At the r²SCAN+rVV10 level, a free-standing Hf0.5Zr0.5O2 slab (parent phase: monoclinic P21/c, orientation: (101), cation layers: 8) (Hf and Zr in alternate planes, bare) (remark: this method missed its lab check) shows a change from the bulk in the spacing between cation layers 1 and 2 (counted from the surface, mean of both faces) of -26.4 %, a change from the bulk in the spacing between cation layers 2 and 3 (counted from the surface, mean of both faces) of 17.1 %, a change from the bulk in the spacing between cation layers 3 and 4 (counted from the surface, mean of both faces) of -4.0 % and a change from the bulk in the spacing between cation layers 4 and 5 (counted from the surface, mean of both faces) of 3.6 %.

At the r²SCAN+rVV10 level, a slab model of the tetragonal HfO2 (101) surface (P42/nmc, free-standing, 5 cation layers) (indexed on a 3.6 × 3.6 × 5.2 Å cell, with 1 HF taken up on each face per 45 Å² cell) (remark: not checked against measurements) shows a change from the bulk in the spacing between cation layers 1 and 2 (counted from the surface, mean of both faces) of -0.9 % and a change from the bulk in the spacing between cation layers 2 and 3 (counted from the surface, mean of both faces) of -0.2 %.

At the r²SCAN+rVV10 level, a free-standing (111) film of 5 cation layers cut from polar orthorhombic (Pca21) ZrO2 (polar axis c, with 3 H2O taken up on each face and 1 × (H⁺ taken off on the positive face and H⁺ added on the negative face) per 46 Å² cell) (remark: not checked against measurements) shows a change from the bulk in the spacing between cation layers 1 and 2 (counted from the polarization's positive face) of -1.3 %, a change from the bulk in the spacing between cation layers 2 and 3 (counted from the polarization's positive face) of -0.4 %, a change from the bulk in the spacing between cation layers 3 and 4 (counted from the polarization's positive face) of -0.1 % and a change from the bulk in the spacing between cation layers 4 and 5 (counted from the polarization's positive face) of -0.2 %.